Computed values

* amorphous gallium-zinc oxide (2:1 Ga:Zn), O atom (neighbours Ga at 1.77 Å (which has 4 O), Ga at 1.85 Å (3 O), Zn at 2.20 Å (5 O); 3.14 Å from the defect) at an O vacancy (charge 0; the missing O was bonded to 2 Ga and 2 Zn; nearest metals Ga at 1.6 Å, Ga at 1.8 Å, Zn at 2.5 Å, Zn at 2.6 Å and Zn at 2.8 Å), broadening width 1 eV, energies corrected to reproduce the experimental peak in ZnO: r2SCAN with half a core hole (remark: not checked against measurements; a learned potential made the glass) O K-edge XANES peak height (absolute cross section, peak 1 of 3) 0.69 Mb, maximum cross-section σ_max of O K-edge absorption peak 2 of 3 0.93 Mb, maximum cross-section of the 3rd of 3 peaks in the O K-edge absorption spectrum 0.92 Mb
* a-InGaZnO4 cooled at a rate of 270 × 10¹² K/s, O atom (neighbours Ga at 1.84 Å (which has 4 O), Zn at 1.94 Å (4 O), Zn at 1.97 Å (4 O), In at 2.52 Å (6 O)), defect-free quenched configuration #5, spectral broadening 1 eV, measured ZnO peak used as the energy calibration standard: r2SCAN with a full core hole (remark: not checked against measurements; a learned potential made the glass) O K-edge XANES peak height (absolute cross section, peak 1 of 2) 1.44 Mb, maximum cross-section σ_max of O K-edge absorption peak 2 of 2 0.38 Mb
* amorphous In-Ga-Zn oxide (In:Ga:Zn = 2:3:1), O atom (neighbours Ga at 1.91 Å (which has 4 O), In at 2.14 Å (5 O), In at 2.38 Å (6 O), In at 2.39 Å (6 O)), defect-free, quenched sample 5, 1 eV broadening, energy scale calibrated to ZnO's measured peak: r2SCAN with half a core hole (remark: not checked against measurements; a learned potential made the glass) O K-edge XANES peak height (absolute cross section, peak 1 of 3) 1.44 Mb, maximum cross-section σ_max of O K-edge absorption peak 2 of 3 0.81 Mb, maximum cross-section of the 3rd of 3 peaks in the O K-edge absorption spectrum 0.72 Mb
* amorphous gallium-zinc oxide (1:1 Ga:Zn), O atom (neighbours Ga at 1.83 Å (which has 4 O), Ga at 1.92 Å (5 O), Zn at 1.93 Å (5 O)), defect-free quenched configuration #1, spectral broadening 1 eV, measured ZnO peak used as the energy calibration standard: LAK with a full core hole on r2SCAN geometries (remark: not checked against measurements; a learned potential made the glass) O K-edge XANES peak height (absolute cross section, peak 1 of 3) 1.11 Mb, maximum cross-section σ_max of O K-edge absorption peak 2 of 3 0.65 Mb, maximum cross-section of the 3rd of 3 peaks in the O K-edge absorption spectrum 0.47 Mb